r²SCAN+U predicts that CsNa2MnO4 (space group I-42m) has a mean Bader basin volume (Cs) of 32.3 Å³, a mean Bader basin volume (Na) of 9.4 Å³, a mean Bader basin volume (Mn) of 7.9 Å³ and a mean Bader basin volume (O) of 18.2 Å³.